Computed values

compound & space group & system & theory & remark & result \\
\hline
trigonal Pt$_5$NiRh$_4$ & P3m1 & in the unit cell of Rh$_4$NiCu$_5$ & DFT-HSE06 & - & electronic DOS in a window of about ±0.2 eV centered on the Fermi energy 0.463 states/eV per atom; spin polarization near the Fermi level -41.41 %; largest local spin magnetic moment μ$_{spin}$ 1.461 μ_B \\
trigonal Pd$_2$CoTi$_2$Si$_4$ & P$\bar{3}$m1 & uniaxial strain ∥ [11$\bar{2}$0]: +1.6% & DFT-HSE06 & - & electronic DOS in a window of about ±0.2 eV centered on the Fermi energy 0.482 states/eV per atom; strain energy 1.633 meV atom⁻¹; uniaxial tensile stress (negative in compression) 1.901 GPa \\
trigonal Sn$_5$C$_3$Ge$_2$ & P3m1 & +2.25% shear, axes [1$\bar{1}$00] and [11$\bar{2}$0] & DFT-PBEsol & doubtful & electronic DOS in a window of about ±0.2 eV centered on the Fermi energy 0.176 states/eV per atom; strain energy 1.597 meV atom⁻¹ \\
trigonal Cu$_2$Co & P$\bar{3}$m1 & - & mBEEF & - & electronic DOS in a window of about ±0.2 eV centered on the Fermi energy 0.575 states/eV per atom; ⟨v$_F$⟩ 4.927 10⁵ m/s; spin polarization near the Fermi level -51.73 %; largest local spin magnetic moment μ$_{spin}$ 1.870 μ_B \\
cubic TaPtF$_6$ & Fm$\bar{3}$m & - & DFT (LDA) & - & electronic DOS in a window of about ±0.2 eV centered on the Fermi energy 0.866 states/eV per atom \\
orthorhombic Ni$_3$Ta & Pmmn & - & MS1 & - & electronic DOS in a window of about ±0.2 eV centered on the Fermi energy 0.600 states/eV per atom \\
orthorhombic Co$_3$SrB & Imma & - & PBEsol+SOC & - & electronic DOS in a window of about ±0.2 eV centered on the Fermi energy 0.923 states/eV per atom; largest local spin magnetic moment μ$_{spin}$ 1.275 μ_B; highest atom-resolved orbital moment m$_L$ in absolute value 0.071 μ_B \\
tetragonal Zn$_4$Au$_5$Hf & P4/mmm & - & TM & - & electronic DOS in a window of about ±0.2 eV centered on the Fermi energy 0.389 states/eV per atom \\